First-principles data

r2SCAN on HSE06 geometries gives a Pb_Zn center in zincite (ZnO) (charge +1, spin 1/2, about C3v symmetry, nucleus: Zn with 4 O at 1.95 to 2.00 Å, 3.32 Å from the atom with the most spin, mean of 3 alike) (remark: the isotropic part lacks core polarization) an isotropic ⁶⁷Zn hyperfine coupling a of -2.75 MHz and an axial ⁶⁷Zn hyperfine coupling b (A∥ = a + 2b) of 0.28 MHz.